At the HSE06 level, SnN2Se2 [C2/m, monoclinic] shows an electronic permittivity of 5.19, a refractive index of 2.28, a birefringence of 0.804, a reflectance below the gap of 0.152 and an electronic polarisability of 17.1 Å³ per formula unit.